Task: estimate the HSE06, with r²SCAN's spin-orbit correction result for ordered LiSrSb0.75As0.25 (space group Pm) (light: sun, lifetime: 1, gap: HSE06, bands: semilocal).
Answer: calculated absorber band gap in the cell 1.19 eV

Q: What does HSE06, without spin-orbit coupling give for BaTmCuS3 (space group Cmcm) (light: sun, lifetime: 1, gap: HSE06, bands: semilocal) (remark: 4f levels left out)?
A: The calculated absorber band gap in the cell is 2.08 eV.